| formula | symmetry | system | functional | remark | result |
|---|---|---|---|---|---|
| InAl5N4As2 | R3 | - | r2SCAN | - | hole effective mass (harmonic mean over directions) 0.612 m_e |
| ScIn2AlN4 | Amm2 | - | SCAN | doubtful | hole effective mass (harmonic mean over directions) 1.152 m_e |
| CsRbHgTe | F-43m | - | SCAN | - | hole effective mass (harmonic mean over directions) 0.960 m_e |
| In2KCsO2 | Cm, monoclinic | - | r2SCAN | - | hole effective mass (harmonic mean over directions) 1.155 m_e |
| Al5GaP5As | Cm, monoclinic | - | WC | - | hole effective mass (harmonic mean over directions) 0.329 m_e |
| VLi2CsO4 | I-42m, tetragonal | - | MS2 | doubtful | hole effective mass (harmonic mean over directions) 1.414 m_e |
| BeMg3SeTe2S | Cm | - | LDA | doubtful | hole effective mass (harmonic mean over directions) 0.582 m_e |
| ScLuAs2O8 | I-4, tetragonal | - | optB88-vdW | - | hole effective mass (harmonic mean over directions) 1.668 m_e; E_mix (ref. LuAsO4 and ScAsO4, both I41/a) 7.509 meV per atom |
| SrMgF4 | I41/a | - | HISS | doubtful | hole effective mass (harmonic mean over directions) 3.521 m_e |
| HgAsAlSeTe3 | P1, triclinic | - | r2SCAN | doubtful | hole effective mass (harmonic mean over directions) 0.806 m_e |
| Cu2MgSiS2Te2 | C2, monoclinic | - | EV93 | doubtful | hole effective mass (harmonic mean over directions) 0.571 m_e |
| ordered GaTe0.5Se0.5 | R3m, rhombohedral | - | mBEEF | - | hole effective mass (harmonic mean over directions) 0.301 m_e |
| Hg2MgS3 | P3m1, trigonal | - | AM05 | doubtful: the gap is so narrow that the bands may be inverted | hole effective mass (harmonic mean over directions) 0.125 m_e |
| ordered SrS0.75Se0.25 | Pm-3m, cubic | - | GLLB-SC | - | hole effective mass (harmonic mean over directions) 0.623 m_e |
| β-SrCN2 | R-3m | at 6 GPa | rev-vdW-DF2 | - | hole effective mass (harmonic mean over directions) 0.785 m_e |
| Sr2AgLi2NaS4 | Cm, monoclinic | - | r2SCAN | - | hole effective mass (harmonic mean over directions) 0.761 m_e; maximum phonon frequency at Γ (simulation cell) 333.7 cm⁻¹; E_mix (ref. NaLi3Sr2S4 and NaAg3Sr2S4, both Cm) 4.009 meV per atom |
| Ni4ZrTiHfSb4 | I-4, tetragonal | - | N12 | - | hole effective mass (harmonic mean over directions) 0.733 m_e |
| GaAlSb2 | Pmn21 | - | r²SCAN+D4+SOC | - | hole effective mass (harmonic mean over directions) 0.133 m_e |
| TaNaO2 | P63/mmc, hexagonal | - | LDA (VWN) | - | hole effective mass (harmonic mean over directions) 0.626 m_e |
| AgZnAsO4 | I-4 | - | TASK | doubtful | hole effective mass (harmonic mean over directions) 2.319 m_e |
| GaIn5Se6 | Cm, monoclinic | - | HSE06+D3(BJ) | - | hole effective mass (harmonic mean over directions) 0.524 m_e; E_mix (ref. GaSe and InSe, both C2/m) 4.930 meV per atom |
| NaCaP | P4/nmm | - | AK13 | doubtful | hole effective mass (harmonic mean over directions) 2.362 m_e |
| AgRb3Cs2O2Te | Pmm2, orthorhombic | - | r²SCAN+D4 | doubtful | hole effective mass (harmonic mean over directions) 1.894 m_e |
| Na4H3F | I4/mmm, tetragonal | - | r2SCAN | - | hole effective mass (harmonic mean over directions) 1.527 m_e |
| IrNaCs2Cl6 | Fm-3m, cubic | - | LDA | - | hole effective mass (harmonic mean over directions) 2.625 m_e |
| CaCsAt3 | P63/mmc, hexagonal | - | HLE17 | - | hole effective mass (harmonic mean over directions) 1.193 m_e |
| RhZrP | F-43m, cubic | - | LDA (VWN) | - | hole effective mass (harmonic mean over directions) 0.382 m_e |
| AgBC4P4 | P-43m | - | r2SCAN | doubtful | hole effective mass (harmonic mean over directions) 2.233 m_e |
| InCd2LiS4 | I-42m, tetragonal | - | r2SCAN | - | hole effective mass (harmonic mean over directions) 0.502 m_e |
| GaAlY2O4S2 | I4mm, tetragonal | - | WC | - | hole effective mass (harmonic mean over directions) 0.736 m_e; E_mix (ref. YAlO2S and YGaO2S, both P4mm) 3.598 meV per atom |
| Cs3AgBr4 | Pm-3m | - | WC | doubtful | hole effective mass (harmonic mean over directions) 1.431 m_e |
| PdRbCsH4 | P-4n2, tetragonal | - | SOGGA | doubtful | hole effective mass (harmonic mean over directions) 8.706 m_e |